At the r2SCAN level, zirconium nitride (ZrN) (#225) (in tension along [221], other stresses relaxed) shows a Zr-N bond length (most elongated bond of this type) under a tensile strain of 27.5% of 2.576 angstrom, a Zr-N bond length (most elongated bond of this type) under a tensile strain of 30% of 2.610 angstrom, a Zr-N bond length (most elongated bond of this type) under a tensile strain of 32.5% of 2.647 angstrom, a Zr-N bond length (most elongated bond of this type) under a tensile strain of 35% of 2.684 angstrom and a Zr-N bond length (most elongated bond of this type) under a tensile strain of 37.5% of 2.721 angstrom.